DFT results

Within optB86b-vdW on r2SCAN geometries, a vanadium substitutional on titanium in orthorhombic titanium disilicide (Fddd, No. 70) (chemical-potential range limited by precipitation of the pure elements or by vacancies forming spontaneously, without other compounds as competing phases) (remark: not checked against measurements) is found to have a heat of solution of bulk vanadium at the Ti-rich limit of 0.35 eV and a heat of solution of bulk vanadium at the Si-rich limit of -1.30 eV.